Simulation summary

Compound, System, Method, Remark, Result
germanium monovacancy near the interface of HfO2 with the (001) face of germanium, "3.2 Å from interface 1 into the Ge, upper (001) Ge face in contact with HfO2, 4×Ge bonds at the site, E_F at Ge valence-band top, chemical potential from Ge", HSE06, one site in one model; includes a wider rearrangement of the stack; not converged with the cell's size; not checked against measurements, formation energy (q = -1) 1.76 eV; formation energy (q = -2) 2.52 eV
near-interface O vacancy in HfSiO4/Si(001), "2.7 Å into the amorphous HfSiO4 from interface 1, the upper (001) face of Si against HfSiO4, at a site bonded to 2 Hf + 1 Si, Fermi level at the VBM of Si, against O2 molecules", HISS, one site in one model; includes a wider rearrangement of the stack; not checked against measurements, formation energy (q = +1) 6.03 eV
SiHI2 on CH3-precovered (4.8 nm⁻²) Si-terminated tetragonal WSi2(112), lateral cell area: 1.24 nm², optB88-vdW//rev-vdW-DF2, "the same calculation in rev-vdW-DF2 missed its lab check on clean surfaces; the surface itself rearranges; the layer rearranges into a higher form than its reference, and a lower one may exist", "energy of formation from HI(g), SiH4(g) and H2(g) -1.67 eV"
cyclic CCH(O)CH2CH2CHCHCH2CH2 adsorbed on the Rh(100) surface, -, RPBE//rev-vdW-DF2, the same calculation in rev-vdW-DF2 missed its lab check, "energy of formation from H2O(g), CH4(g) and H2(g) 9.86 eV"